First-principles data

compound; space group; system; functional; DOS within ~0.4 eV of E_F [states/eV per atom]
CaSc2Pd2; P4/mbm; neutral Pd interstitial, 30-atom cell; DFT (r2SCAN); 0.736